DFT results

formula & space group & method & lightness in the CIE L*a*b* color space & a* coordinate in CIELAB color space & CIELAB b* & C* value in CIELAB color space \\
\hline
Fe1 Ru1 S2 & P-4m2 & r²SCAN+rVV10 & 74 & -3 & 4 & 5 \\
As1 Ca2 Cl3 Eu1 & P4/mmm & r²SCAN+rVV10 & 49 & -2 & 0.00 & 2 \\
Ca1 Pd12 Y3 & P4/mmm & DFT (r2SCAN) & 74 & -2 & -8 & 9 \\
Mg8Ag6Zn & R-3 & DFT (r2SCAN) & 87 & 0.00 & 6 & 6 \\
Mg3Pd2Al & Fd-3m & DFT (r2SCAN) & 85 & 0.00 & 2 & 2 \\
Fe3 Ga1 Sn2 & P6/mmm & DFT (r2SCAN) & 77 & -1 & 2 & 3 \\
Co4 P2 Sc1 & P4_2/mnm & DFT (r2SCAN) & 78 & 2 & 4 & 4 \\
In5 La1 Pt2 & Immm & DFT (r2SCAN) & 82 & 1 & 1 & 1 \\